Calculated properties

Calculations on N on O's site in cubic Y2O3 (Ia-3) (net spin 1 μB at charge +4 and 2 μB at charge +3, in a metastable form at charge +3) with HISS (remark: it has rearranged away from the named sites; one charge is never the lowest (negative U); a lower electronic state was found; the host also self-traps holes; such values missed their lab check) yield a PL band width W(0 K) for hole capture by the +3 state of 0.50 eV.
With HISS, we obtain for a defect pair of a Si vacancy defect and B substituting for C in 4H-silicon carbide (P6$_{3}$mc, hexagonal) (on the hexagonal site of Si and the quasi-cubic site of C, net spin 1 μB at charge 0 and 2 μB at charge -1, in a metastable form at charge 0) (remark: the same atoms are lower as another defect; may be a broken-symmetry spin state; such values missed their lab check) an emission bandwidth at 0 K for electron capture by a center of charge 0 of 0.33 eV and a PL band width W(0 K) for hole capture by the -1 state of 0.34 eV.
With r²SCAN, we obtain for N substituting for O in ferroelectric orthorhombic hafnium oxide (on the O site with 3 Hf neighbours at a mean 2.10 Å, net spin 1 μB at charge 0 and 0 μB at charge -1, in a metastable form at charge -1) (remark: such values missed their lab check) an emission bandwidth at 0 K for electron capture by a center of charge 0 of 0.51 eV.
With DD-r2SCAN, we obtain for a defect pair of an O vacancy defect and Si substituting for Hf in HZO (Pc, monoclinic) (on the O site with 2 Hf + 1 Zr neighbours at a mean 2.11 Å, net spin 0 μB at charge 0 and 1 μB at charge -1, in a metastable form at charge -1) (remark: it has rearranged away from the named sites; the host also self-traps holes; such values missed their lab check) a PL band width W(0 K) for hole capture by the -1 state of 0.51 eV.
Calculations on C on O's site next to interstitial Li in α-quartz SiO2 (P3221) (net spin 2 μB at charge +1 and 1 μB at charge 0, in a metastable form at charge +1) with DD-r2SCAN (remark: the pair isn't bound at some charges; such values missed their lab check) yield an emission bandwidth at 0 K for electron capture by a center of charge +1 of 0.76 eV and a PL band width W(0 K) for hole capture by the 0 state of 0.75 eV.
With r²SCAN, we obtain for a N self-interstitial in w-aluminum nitride (net spin 1 μB at charge -2 and 0 μB at charge -3) (remark: one charge is never the lowest (negative U); such values missed their lab check) a PL band width W(0 K) for hole capture by the -3 state of 0.59 eV.
With DD-r2SCAN, we obtain for a defect pair of a substitutional Ga atom and a substitutional Au atom in silicon-I (net spin 2 μB at charge 0 and 1 μB at charge -1) (remark: the spin is unsure; such values missed their lab check) an emission bandwidth at 0 K for electron capture by a center of charge 0 of 0.10 eV and a PL band width W(0 K) for hole capture by the -1 state of 0.11 eV.
With r²SCAN, we obtain for Tc substituting for Zr in monoclinic zirconia (net spin 3 μB at charge 0 and 2 μB at charge -1) (remark: the host also self-traps holes; such values missed their lab check) a PL band width W(0 K) for hole capture by the -1 state of 0.52 eV.